Boltzmann equation in r2SCAN+rVV10 run on Si2Se [Cmcm], temperature: 300, grain: 1 finished: mean width of the phonons, as a share of their frequency, at 300 K by the Boltzmann equation in r2SCAN = 0.63 %, share of the lattice thermal conductivity that is tunnelling between modes at 300 K by the Boltzmann equation in r2SCAN = 0.27 %
r²SCAN run on Zr2NiGa3 [R-3m] finished: largest atomic moment = 0.53 μB, magnetisation = 0.00 T, size of the spin polarisation at Fermi level = 0.00 %, lead of parallel spins over the best other order = -10 meV per magnetic atom
r²SCAN run on orthorhombic SnWO4 finished: mean electron mass = 2.20 electron masses
Boltzmann equation in r2SCAN run on LaYO2(O2) [Cm] finished: share of the lattice thermal conductivity that is tunnelling between modes at 300 K by the Boltzmann equation in r2SCAN = 2.13 %, ratio of the best direction's lattice thermal conductivity to the worst's at 300 K by the Boltzmann equation in r2SCAN = 1.36, lattice thermal conductivity in r2SCAN at 300 K in the worst direction = 6.90 W/(m K), mean width of the phonons, as a share of their frequency, at 300 K by the Boltzmann equation in r2SCAN = 1.91 %, mean lattice thermal conductivity at 300 K by the Boltzmann equation in r2SCAN = 8.47 W/(m K)
HSEsol run on Cu3TaTe4 [P-43m] finished: calculated band gap = 1.8 eV
r²SCAN run on Li4BaPd2 [P42/mnm, no. 136], (110)-oriented surface finished: work function = 2.8 eV
r2SCAN with the gap of HSE06, with independent particles run on WO3 [P21/c, no. 14] finished: highest principal long-wave refractive index = 2.35, energy of the single oscillator that stands for its dispersion = 6.4 eV
r2SCAN+rVV10 run on Ca4Cu3Ga [Pmm2] finished: density = 3.64 g/cm³, energy above competing phases = 35 meV/atom, cohesive energy = 3.21 eV/atom, states at Fermi level = 0.61 per eV per atom
AMSET without the carriers' screening of phonons (r2SCAN's bands fitted to HSE06's, with spin-orbit coupling) run on wolframite-type ZnWO4 finished: share of polar phonons in the pure crystal's scattering of electrons at 900 K = 99 %, ratio of the best axis's peak power factor with electrons at 900 K by AMSET to the worst axis's at that doping = 1.6, peak power factor with electrons at 900 K by AMSET along the best axis = 2.1 μW/(cm K²), conductivity with 10¹⁹ electrons per cm³ at 900 K by AMSET = 2 S/cm, mobility with 10¹⁹ electrons per cm³ at 900 K by AMSET = 1 cm²/(V s)
r2SCAN+rVV10 run on Cs3Bi7Se12 [Cm, no. 8] finished: shear modulus = 18 GPa, Young's modulus = 45 GPa
phonons alone in r2SCAN, at 300 K run on Zr3GeO [Cmcm, no. 63] finished: mean free path of electrons at 300 K in r2SCAN = 6.9 nm
r²SCAN run on In2MoO6 [P42/mnm, no. 136] finished: energy of formation = -1.9 eV per atom
Boltzmann equation in the hybrid HSE06, with Se's mass set to 32.1 run on Y2O2Se [P-3m1, no. 164], temperature: 300, mass of: Se, mass: 32.1 finished: mean lattice thermal conductivity at 300 K by the Boltzmann equation in HSE06, with one element's mass changed = 13.46 W/(m K), lattice thermal conductivity in its best direction at 300 K by the Boltzmann equation in HSE06, with one element's mass changed = 14.76 W/(m K), lattice thermal conductivity in its worst direction at 300 K by the Boltzmann equation in HSE06, with one element's mass changed = 10.85 W/(m K), ratio of the best direction's lattice thermal conductivity to the worst's at 300 K by the Boltzmann equation in HSE06, with one element's mass changed = 1.36, mean lattice thermal conductivity with one isotope of each element at 300 K by the Boltzmann equation in HSE06, with one element's mass changed = 13.57 W/(m K), mean width of the phonons, as a share of their frequency, at 300 K by the Boltzmann equation in HSE06, with one element's mass changed = 1.26 %
r²SCAN run on BaMg4Ag [Pmma, no. 51], (101)-oriented surface finished: surface energy = 0.7 J/m²
r²SCAN run on ZnGaAsS [R3m] finished: lattice thermal conductivity in its best direction at 300 K by the Boltzmann equation in r2SCAN = 20.41 W/(m K)
the Boltzmann equation for a metal (r2SCAN, scaled by Ziman's formula, with PBEsol's spin-orbit correction) run on Tl7Pb5 [Pmm2, no. 25] finished: phonon-limited resistivity at 77 K by Ziman's formula in r2SCAN, with any correction for spin-orbit coupling = 14.80 μΩ cm
Boltzmann equation in r2SCAN+rVV10, with K's mass set to 204.4 run on KYTe2 [R-3m, no. 166], temperature: 300, mass of: K, mass: 204.4 finished: mean lattice thermal conductivity at 300 K by the Boltzmann equation in r2SCAN, with one element's mass changed = 1.98 W/(m K), lattice thermal conductivity in its best direction at 300 K by the Boltzmann equation in r2SCAN, with one element's mass changed = 2.15 W/(m K), lattice thermal conductivity in its worst direction at 300 K by the Boltzmann equation in r2SCAN, with one element's mass changed = 1.64 W/(m K), ratio of the best direction's lattice thermal conductivity to the worst's at 300 K by the Boltzmann equation in r2SCAN, with one element's mass changed = 1.31, mean lattice thermal conductivity with one isotope of each element at 300 K by the Boltzmann equation in r2SCAN, with one element's mass changed = 1.99 W/(m K), mean width of the phonons, as a share of their frequency, at 300 K by the Boltzmann equation in r2SCAN, with one element's mass changed = 2.01 %
r2SCAN+rVV10 run on Ba5Bi3O11 [Amm2, no. 38] finished: calculated band gap = 0.0 eV
r²SCAN run on TcNi7 [Fm-3m, no. 225], (100)-oriented surface finished: surface energy = 2.5 J/m²
r²SCAN run on Ca2TmTaO6 [Imm2, no. 44] finished: density = 6.19 g/cm³, energy above competing phases = 152 meV/atom
HSE run on HfMo2O6 [P42/mnm, no. 136] finished: calculated band gap = 0.0 eV
r²SCAN run on HfAs [Fm-3m, no. 225] finished: volume = 20 Å³ per atom
r²SCAN run on Sr4Fe4O11 [Cmmm, no. 65], (100)-oriented surface finished: surface energy = 1.3 J/m²
GGA-PBEsol run on Sc3Co4P4 [Immm, no. 71] finished: energy of formation = -1.2 eV per atom